DFT results

Task: estimate the HSE result for a substitutional Zn impurity at the Mo site (ZnMo) in γ-MoC (space group P-6m2, no. 187) (substituted fraction x = 1/18).
Answer: substitution energy 4.7 eV

Task: estimate the PET-MAD-S 1.6 (machine-learned potential) result for a neutral Y interstitial in Y3Si4 (space group Cmcm) (28-atom cell, Si-rich).
Answer: formation energy E_f 4.0 eV

Task: estimate the HSE result for a (0001) slab of RuRh3 (space group P63/mmc, no. 194) (4.3 Å thin film).
Answer: work function φ 5.3 eV

Q: What does HSEsol give for a (11-20) slab of ScPbIO6 (space group P312, no. 149) (8.1 Å thin film)?
A: The valence band maximum below the vacuum level is 8.1 eV.